First-principles data

- clean NiSi(010) slab (Miller indices referred to the Pnma cell with b shortest), C atom (in C4H9S; bonded to 3 H and C) of reacted BuSH (split into C4H9S (on Si) and H (on Si)), 0.89 nm⁻² coverage: PBEsol ΔSCF on r²SCAN+rVV10 geometries (remark: its lab check passed, but had no case like this; the thin slab distorts; the surface is metastable, as it has a lower form; other products may be lower; the hole is probably overscreened in this small cell) core-level C 1s binding energy (from the Fermi level, calibrated to one measured line) 285.09 eV
- pristine Ta(110), C atom (in C14H17Ru; bonded to 3 C and Ru; one of 2 alike) of reacted Ru(EtCp)2 (split into C14H17Ru (on Ta) and H (on Ta)), 0.81 nm⁻² coverage: RPBE ΔSCF on r²SCAN+rVV10 geometries (remark: its lab check passed, but had no case like this; other products may be lower) core-level C 1s binding energy (from the Fermi level, calibrated to one measured line) 284.53 eV
- (0001)-oriented α-Al$_{2}$O$_{3}$ with its surface hydroxylated to 15.3 bridging OH per nm², C atom (in a molecule with no bond to the surface; bonded to 3 H and C; one of 2 alike) of intact adsorbed Hf(MeCp)2Me(OMe), 0.73 nm⁻² coverage: HSE06 ΔSCF on r²SCAN+rVV10 geometries (remark: its lab check passed, but had no case like this) core-level C 1s binding energy (from the vacuum level of the adsorbate-free surface, calibrated to one measured line) 289.50 eV
- silylated SiO$_{2}$ (α-cristobalite, (101) face) with 2.4 –OSi(CH₃)₃ and 2.4 residual OH per nm², C atom (in a molecule with no bond to the surface; bonded to 2 H, C and P) of intact adsorbed BuPO3H2, 0.61 nm⁻² coverage: PBEsol ΔSCF on r²SCAN+rVV10 geometries (remark: its lab check passed, but had no case like this; one of several forms of this termination) core-level C 1s binding energy (from the vacuum level of the adsorbate-free surface, calibrated to one measured line) 289.98 eV
- hydroxylated ($\bar{1}$11) surface of monoclinic HfO$_{2}$ with 2.3 terminal and 2.3 bridging OH groups per nm², C atom (in C3NiO3; bonded to O and Ni; one of 2 alike) of the adsorbed product of the step Ni(CO)4 → Ni(CO)3* + CO, 0.76 nm⁻² coverage: r²SCAN ΔSCF on r²SCAN+rVV10 geometries (remark: its lab check passed, but had no case like this; the product may have lower forms; less sure, as electrons probably drifted into a level that the hole pulls down) core-level C 1s binding energy (from the vacuum level of the adsorbate-free surface, calibrated to one measured line) 292.37 eV
- bare β-Si$_{3}$N$_{4}$ (0001) surface, C atom (bonded to 3 H and N; one of 4 alike) of intact adsorbed W(NtBu)2(NMe2)2, 0.67 nm⁻² coverage: PBEsol ΔSCF on r²SCAN+rVV10 geometries (remark: its lab check passed, but had no case like this; the surface is metastable, as it has a lower form; partly dissociated, with a bond stretched by over 18%) core-level C 1s binding energy (from the vacuum level of the adsorbate-free surface, calibrated to one measured line) 290.99 eV
- Si(100)-(2×1) with two H atoms per dimer, one at each end, C atom (in C5HCuF6O2; bonded to 3 F and C; one of 2 alike) of the adsorbed product of the step Si-H* + Cu(hfac)2 → Si-Cu(hfac)* + Hhfac, 0.85 nm⁻² coverage: r²SCAN ΔSCF on r²SCAN+rVV10 geometries (remark: its lab check passed, but had no case like this; the product may have lower forms) core-level C 1s binding energy (from the vacuum level of the adsorbate-free surface, calibrated to one measured line) 296.78 eV
- GaN(10$\bar{1}$0) (clean surface), C atom (bonded to H, O and 2 C) of intact adsorbed iPrOH, 1.01 nm⁻² coverage: PBEsol ΔSCF on r²SCAN+rVV10 geometries (remark: its lab check passed, but had no case like this; at best metastable, as a reacted form is lower) core-level C 1s binding energy (from the vacuum level of the adsorbate-free surface, calibrated to one measured line) 291.73 eV
- pristine W(110), C atom (bonded to 3 H and C; one of 4 alike) of intact adsorbed Si(OEt)4, 0.88 nm⁻² coverage: RPBE ΔSCF on r²SCAN+rVV10 geometries (remark: its lab check passed, but had no case like this; partly dissociated, with a bond stretched by over 18%; at best metastable, as a reacted form is lower) core-level C 1s binding energy (from the Fermi level, calibrated to one measured line) 285.13 eV
- bare (110) surface of rutile TiO$_{2}$, C atom (in C2H5Zn; bonded to 2 H, C and Zn) of the adsorbed product of the step ZnEt2 → ZnEt* + Et*, 0.87 nm⁻² coverage: HSE06 ΔSCF on r²SCAN+rVV10 geometries (remark: its lab check passed, but had no case like this; the product may have lower forms) core-level C 1s binding energy (from the vacuum level of the adsorbate-free surface, calibrated to one measured line) 289.43 eV
- fluorinated wurtzite ZnO(10-10), with 11.9 F per nm², C atom (bonded to 3 H and Si; one of 2 alike) of intact adsorbed SiMe2(NMe2)2, coverage 0.75 per nm²: HSE06 ΔSCF on r²SCAN+rVV10 geometries (remark: its lab check passed, but had no case like this; the surface is metastable, as it has a lower form; a bond of the surface opens) core-level C 1s binding energy (from the vacuum level of the adsorbate-free surface, calibrated to one measured line) 291.09 eV
- Ru(0001) surface with a monolayer of hydrogen adsorbed at fcc hollow sites, C atom (in C12H33HfN4, which has no bond to the surface; bonded to 3 H and C; one of 4 alike) of reacted Hf(NEtMe)4 (turned into C12H33HfN4 (with H from the slab, with no bond to the surface)), 0.63 nm⁻² coverage: r²SCAN ΔSCF on r²SCAN+rVV10 geometries (remark: its lab check passed, but had no case like this; other products may be lower; the hole is probably overscreened in this small cell) core-level C 1s binding energy (from the Fermi level, calibrated to one measured line) 285.46 eV
- pristine Cu(110), C atom (in CH3; bonded to 3 H, and to 2 Cu of the surface) of the adsorbed product of the step AlMe3 → AlMe2* + Me*, 0.93 nm⁻² coverage: RPBE ΔSCF on r²SCAN+rVV10 geometries (remark: its lab check passed, but had no case like this; the product may have lower forms) core-level C 1s binding energy (from the Fermi level, calibrated to one measured line) 283.54 eV